| crystal | symmetry | system | method | remark | result |
|---|---|---|---|---|---|
| amorphous In-Ga-Zn oxide (In:Ga:Zn = 1:2:1) | - | O atom (bonded to 3 Ga; 3.92 Å from the defect) at an O vacancy holding one H (charge -1; as H on metal; the missing O was bonded to 1 In and 2 Ga; nearest metals Ga at 1.9 Å, Ga at 1.9 Å, Zn at 3.0 Å, Ga at 3.1 Å and Ga at 3.2 Å) | DFT-r2SCAN | not checked against measurements; a learned potential made the glass; it may ionize in a larger cell; metals trap two of the electrons, and in HSE06 such forms are almost never as stable as charge +1; includes a lasting rearrangement of the glass; without the cell's charged background, about 0.2 eV higher per unit of positive charge; with the core hole its sign may differ | initial-state ΔBE(O 1s) vs. the O mean in the defect-free film -0.61 eV; change in the atom's initial-state O 1s binding energy on introducing the defect 0.10 eV |
| Ru substituting for Si at the coincidence interface of C54 TiSi₂(001) with Ti-terminated TiN(111) | - | one solute atom per 1.38 nm², matched at 7:19 surface cells, rotated by 4.2°, TiN strained by -3.1% and -3.6%, with a the shortest axis and c the longest | DFT-r2SCAN | this method missed its lab check; an idealized interface, with no sites tried inside the TiN; may depend strongly on the coverage; the host has moments that may be an artifact; the interface was relaxed in a higher electronic state; the conductor would break within itself first | Rice-Wang change in cleavage work per impurity atom (negative when embrittling), impurity left on the TiN side of the cleaved interface 1.66 eV; shift in the work of separation per unit interface area due to segregation, for cleavage leaving the solute on TiN 0.19 J m⁻² |
| polar o-phase of Hf₀.₅Zr₀.₅O₂ (Pca2₁) | - | clamped to the polar phase's (101) plane at 0% biaxial strain, in its own lowest orientation, one quasi-random Hf16Zr16O64 cell | r2SCAN+rVV10 | not checked against measurements | total energy relative to the ferroelectric orthorhombic (Pca2_1) film 0.0 meV per formula unit |
| a-InGaZnO₄ cooled at a rate of 3 × 10¹² K/s | - | O atom (bonded to 1 In, 1 Ga and 1 Zn; 3.80 Å from the defect) at interstitial H (charge +1; as a hydroxyl; nearest metals Ga at 2.2 Å, Zn at 2.4 Å, Zn at 2.4 Å, Zn at 2.5 Å and In at 2.7 Å) | HSE06 on r2SCAN geometries | such values missed their lab check; a learned potential made the glass; the sign means little, as η is near 1 | oxygen-17 quadrupolar coupling C_Q -3.23 MHz |
| ordered AlSb₀.₇₅As₀.₂₅ | #215 | substitutional Nb on the Al site (Nb_Al), an ordered alloy | r2SCAN+rVV10 | - | shortest Nb–As bond length, q = +1 2.56 Å; niobium displacement from the lattice site in the +1 charge state 0.14 Å; shortest Nb–As bond length, q = 0 2.59 Å; niobium displacement from the lattice site in the 0 charge state 0.13 Å |
| reaction Ni(CH2CHCH2)(Cp)* → Ni(cyclo[CCHCHCHCH])(CH2CHCH2)* + H* on Si-terminated NiSi2(111) precovered with 15.6 Ni per nm² | - | 1.15 nm² cell | r2SCAN+rVV10//rev-vdW-DF2 | the same calculation in rev-vdW-DF2 missed its lab check on clean surfaces' barriers | forward activation barrier from the adsorbed reactant 1.04 eV; transition-state energy referenced to the vapour-phase reactant -1.78 eV |
| Ge-Ge bond oxidation of GeH(OH)₂-GeH₃ (germanium cluster model) by H₂O₂ with HCl in aqueous solution | - | 3 further explicit waters, etchant at 1 mol/L, its parts already together, multistep oxidation | LC-ωPBE-D3(BJ)/SMD//B3LYP-D4 | this method missed its lab check; the change with temperature is unreliable; B3LYP-D4 and ωB97M-V disagree, so the saddle may be misplaced; ωB97M-V's barriers for Ge and SiGe are far above those from measured etch rates | log10 of the per-bond transition state theory rate in s⁻¹ at 80 °C with 1 M preformed etchant complex -13.6 |
| bare α-Al2O3(0001) | - | ligand transfer O* + BF3 → O-BF2* + F*, which hands F to a top Al atom (originally bonded to 3 O), 1.37 nm² cell | r2SCAN+rVV10 | - | F-Al separation at the saddle point (bond formed in the reaction) 1.68 Å; B-O separation at the saddle point (bond formed in the reaction) 1.42 Å; B-F separation at the saddle point (bond broken in the reaction) 2.16 Å; lower-bound estimate of the imaginary harmonic frequency at the transition state 58 1/cm |
| missing O atom with H added, near the boundary of amorphous HfO₂ on amorphous InGaZnO₄ | - | 2.0 Å into the amorphous InGaZnO4 from interface 2 | DFT-r2SCAN | one site in one model; a metastable level in HSE06; the glass itself may hold the carrier; the passivant doesn't stay bonded at the defect; its depth differs with its charge; the same calculation in HSE06 missed its lab check | trap energy ET − EV for the +2/+1 transition, with respect to the a-InGaZnO₄ valence band 1.33 eV |
| clean InAs(110) surface | - | surface As atom (bonded to 3 In, and to Si of the adsorbate; 0.4 Å below the adsorbate-free surface's top heavy atom) beside the adsorbed product of the step SiH3(NiPr2) → SiH3* + NiPr2*, coverage 0.64 per nm² | r2SCAN ΔSCF on r2SCAN+rVV10 geometries | its lab check passed, but had no case like this; the product may have lower forms | As 3d5/2 core-level shift with respect to the substrate line 0.36 eV; As 3d5/2 initial-state shift vs. the substrate line 0.06 eV; As 3d5/2 core-level shift from the substrate line (final-state part only) 0.30 eV |
| Si₂CN₄ (silicon carbodiimide nitride) | #41 | Mo at an interstitial site (Moᵢ) | DFT-HSE06 | a lower state may be missing; less sure for a partly filled d or f shell; the host's gap may be too narrow; this method missed its lab check | (3+/2+) charge transition level above the VBM 0.90 eV; (3+/2+) charge transition level below the CBM 4.88 eV; (2+/+) charge transition level above the VBM 1.45 eV; (2+/+) charge transition level below the CBM 4.33 eV; (+/0) charge transition level above the VBM 2.20 eV; (+/0) charge transition level below the CBM 3.58 eV |
| AlH(CH₃)₂ on RuAl(100), Al termination, precovered with 2.5 (EtCp) per nm² | - | 1.61 nm² cell | r2SCAN+rVV10//rev-vdW-DF2 | the same calculation in rev-vdW-DF2 missed its lab check on clean surfaces; the layer rearranges into a higher form than its reference, and a lower one may exist; the search may have missed a lower arrangement of the layer | adsorption energy, with more negative values meaning stronger binding -1.55 eV |
| β-Si₃N₄(0001) bearing 6.0 NH₂ groups and 6.0 NH groups per nm² | - | reaction N-SiH2(NEt2)* + NH2 → N-SiH2(NH2)* + NEt2 (ligand's substitution by a radical; following N-H* + SiH2(NEt2)2 → N-SiH2(NEt2)* + HNEt2; the grafted Si is bonded to one NH of the surface), 1.50 nm² cell | r2SCAN+rVV10 | - | d_Si-N (new bond, final state) 1.73 Å |
| non-crystalline In–Ga–Zn oxide with [In]:[Ga]:[Zn] = 1:4:1 | - | O atom (bonded to 1 In, 1 Ga and 1 Zn at 1.84 to 2.04 Å), defect-free, quenched sample 4 | HSE06 on r2SCAN geometries | such values missed their lab check; a learned potential made the glass | oxygen-17 quadrupolar coupling C_Q 5.85 MHz |
| an O vacancy with added F near the interface of Al2O3 on In0.5Ga0.5As(110) | - | 0.3 Å into the amorphous Al2O3 from interface 1, the upper (110) face of In0.5Ga0.5As against Al2O3 | TASK | one site in one model; one charge is only metastable; the same calculation in HSE06 missed its lab check | defect transition level (+1/0) above EV of In₀.₅Ga₀.₅As 1.01 eV; defect transition level (+1/-1) above EV of In₀.₅Ga₀.₅As 1.10 eV; defect transition level (0/-1) above EV of In₀.₅Ga₀.₅As 1.19 eV |
| freestanding HfO₂ membrane with (111) faces and 6 cation layers, derived from the monoclinic P21/c polymorph | - | bare, doped with 1 Ti for Hf per 49 Å² cell, dopants in the outermost cation layer | LDA on r2SCAN+rVV10 geometries | the same calculation in r2SCAN+rVV10 missed its lab check | titanium segregation energy E_seg (zero at mid-film, negative = more stable) -0.303 eV per Ti |
| SiF₄* → SiF₃* + F* on Si-terminated Mo₃Si(110) with 14.8 Si/nm² preadsorbed | - | 1.35 nm² cell | RPBE//rev-vdW-DF2 | the surface itself rearranges; the layer rearranges into a higher form than its reference, and a lower one may exist; an adsorbed state may be short-lived; the layer has a lower arrangement that the search missed | reverse activation barrier from the separately adsorbed products 1.83 eV |
| GaSb (gallium(III) antimonide) | #216 | Sb recoil, bonded to 4 Ga, 144-atom cell at 0 K, kicked along [0.32 -0.48 1], 26° from pointing at a bonded neighbour, on a line that passes 1.2 Å from the Ga atom 2.4 Å ahead, one trajectory after a recoil of 11.9 eV | r2SCAN molecular dynamics | - | distance of the primary knock-on atom (PKA) from its initial position at 78.66 fs 1.91 Å; distance of the primary knock-on atom (PKA) from its initial position at 116.44 fs 2.27 Å; distance of the primary knock-on atom (PKA) from its initial position at 171.16 fs 2.49 Å; distance of the primary knock-on atom (PKA) from its initial position at 261.16 fs 2.29 Å; distance of the primary knock-on atom (PKA) from its initial position at 388.66 fs 1.97 Å; distance of the primary knock-on atom (PKA) from its initial position at 576.16 fs 1.35 Å |
| InGaZnO4 (R3m) with F on 1% of the O sites (4.9×10²⁰ cm⁻³) | - | crystal with Ga and Zn in separate layers, periodic array of neutral dopants, site beside 1 Ga and 3 Zn, at the undoped r2SCAN lattice, site symmetry 3m, no spin-orbit coupling | LAK on r2SCAN geometries | not checked against measurements; another form is close in energy, and other methods may prefer it | εF − εc 0.757 eV |
| periodic bulk crystal of CuCl | F-43m | etch reaction CuCl(s) + Htfac(g) → Cu(tfac)(g) + HCl(g) (tfac = trifluoroacetylacetonate) | RPBE//r2SCAN+rVV10 | only r2SCAN+rVV10 has a lab check's verdict | energy of the overall reaction per atom removed 1.63 eV |
| SiO₂/GaN system (polar GaN orientations) | - | Ga atom (bonded to 4 N at 1.89 to 1.92 Å; 1.9 Å from the defect's centre; 1.5 Å into the GaN from the interface at the N face (000-1) of GaN) at an N dangling bond (backed by three Ga) (charge 0; spin moment 1 μB; 1.1 Å into the GaN from the interface at the N face (000-1) of GaN) in a stack | HSE06 ΔSCF | atoms' shifts narrowly missed their lab check; one small model of the interface; the mean of any spin-split line | shift in the gallium 2p core-electron binding energy from its mean inside the pristine GaN -0.11 eV |
| Pca2₁ ZrO₂ with Si on 3.12% and Ti on 3.12% of the cation sites | - | stress-free, one quasi-random Zr30SiTiO64 cell, uniform polarization reversal with the polar and spacer layers swapping roles | DFT-PBEsol | the same calculation in r2SCAN+rVV10 missed its lab check; the polar phase is strongly distorted; real films switch at far lower fields | homogeneous-switching coercive field from the path's steepest slope, forward 3.4 MV/cm; Ec (intrinsic, max. path slope, backward) 3.5 MV/cm |
| monoclinic zirconium oxide | #14 | C–Ti complex (C_O–Ti_Zr), charge +1, spin 1/2, on the O site with 3 Zr at a mean 2.09 Å, about C1 symmetry, nucleus: Zr with 6 O at 2.04 to 2.28 Å and 1 C at 2.69 Å, 2.69 Å from the atom with the most spin | DD-PBE0 on HSE06 geometries | not checked against measurements; this charge is never the stable one | ⁹¹Zr quadrupole coupling constant CQ -51.9 MHz |
| non-crystalline In–Ga–Zn oxide with [In]:[Ga]:[Zn] = 3:1:2 | - | O atom (neighbours Ga at 1.93 Å (which has 4 O), In at 2.23 Å (5 O), In at 2.24 Å (6 O), In at 2.31 Å (5 O)), defect-free, quenched sample 5, 1 eV broadening, energy scale calibrated to ZnO's measured peak | r2SCAN with half a core hole | not checked against measurements; a learned potential made the glass | O K-edge XANES peak height (absolute cross section, peak 1 of 3) 1.01 Mb; O K-edge absorption cross section at the 2nd of 3 peaks 1.05 Mb; O K-edge absorption cross section at the 3rd of 3 peaks 0.99 Mb |
| SrF2(111) | - | reaction Sr* + TMEDA(g) → Sr(TMEDA)* (TMEDA = tetramethylethylenediamine) at a top Sr atom (originally bonded to 7 F), 1.29 nm² cell | RPBE//r2SCAN+rVV10 | not checked against measurements | reaction energy for uptake of the ligand 0.24 eV |
| supported cluster of 5 zinc atoms on bare β-Mo₂N(001) | - | lowest form found, unreacted with the surface | DFT-PBEsol | the same calculation in r2SCAN+rVV10 missed its lab check | energy released per atom when isolated adatoms aggregate into the cluster (positive if exothermic) 0.12 eV; single-atom removal energy, referenced to an isolated adatom on the surface 0.37 eV; energy per atom above the bulk-metal reference -0.32 eV; average binding energy per atom of the supported cluster, free-atom reference (positive = bound) 1.90 eV; reaction energy for dissociation into adsorbed fragments of 3 and 2 atoms 1.26 eV |
| NbI₅* dissociation to NbI₄* + I* on the (101̄2) face of Si-terminated NbSi₂ carrying 6.5 CH₃ per nm² | - | 1.53 nm² cell | r2SCAN+rVV10//rev-vdW-DF2 | the same calculation in rev-vdW-DF2 missed its lab check on clean surfaces' barriers; the barrier may be far too high, as the path may not begin at the reactant's lowest pose; the surface itself rearranges; the layer rearranges into a higher form than its reference, and a lower one may exist; may include a further rebuilding of the surface; it binds differently on the clean surface | TS energy shift, covered minus clean surface, gas-referenced 4.53 eV |
| diamond(111), with one H on each top C atom, after adsorbing 2.3 H per nm² | - | removal of one surface atom as CH(g), 0.88 nm² cell | rev-vdW-DF2//r2SCAN+rVV10 | not checked against measurements; a rebuilt layer, which a real surface needn't reach; an upper bound | energy required for removal at the least strongly held site found, any ligands being taken from the surface 10.40 eV |
| reaction Si2H6* → 2 SiH3* on Si-terminated tetragonal WSi2(112) precovered with 4.8 CH3 per nm² | - | 1.24 nm² cell | harmonic transition-state theory on optB88-vdW//rev-vdW-DF2 | the same calculation in rev-vdW-DF2 missed its lab check on clean surfaces' barriers; the barrier may be too high, as the path starts above the reactants' lowest state; the layer rearranges into a higher form than its reference, and a lower one may exist | log10 of the forward rate constant in s⁻¹ at 200 °C -7.4; log10 of the forward rate constant in s⁻¹ at 300 °C -4.1; log10 of the forward rate constant in s⁻¹ at 400 °C -1.8; 300 °C reverse rate constant per site at unit coverages, log10(k/s⁻¹) 0.0; log10 of the probability of reaction per impinging gas molecule at 300 °C, provided the layer does not block it -16.6 |
| antiferrodistortive strontium titanium oxide | - | substitutional W on the Ti site (W_Ti), charge +1, spin 1/2, about C1 symmetry, nucleus: O with 1 W at 1.94 Å, 1 Ti at 2.01 Å and 2 Sr at 2.72 to 2.74 Å, 1.94 Å from the atom with the most spin | PBEsol on HSE06 geometries | some of the distortion may be the host's own | ¹⁷O Fermi contact term 1.88 MHz; uniaxial hyperfine constant b of the oxygen-17 nucleus (A∥ = a + 2b) -2.10 MHz; e²qQ/h for ¹⁷O -1.00 MHz; net spin within the atom's Voronoi cell 0.022 electrons |
| monoclinic hafnium dioxide | #14 | Ba–Li complex (Ba_Hf–Liᵢ), charge 0, spin 1/2, about C1 symmetry, nucleus: Hf with 7 O at 1.96 to 2.30 Å, 2.3 Å from the atom with the most spin | DFT-HSE06 | this charge is never the stable one; the isotropic part lacks core polarization | ¹⁷⁷Hf HFC principal value Aii (lowest in magnitude) -15.5 MHz; principal component of A(¹⁷⁷Hf) with the second-largest magnitude -16.5 MHz; ¹⁷⁷Hf HFC principal value Aii (greatest in magnitude) -18.1 MHz |
| clean CaO(100) surface | - | reaction CaCl2(NH3)* + NH3(g) → CaCl2(NH3)2* at a top Ca atom (originally bonded to 5 O), 1.37 nm² cell | HSE06-D3(BJ)//r2SCAN+rVV10 | not checked against measurements; a state may be metastable | reaction energy for uptake of the ligand -0.45 eV |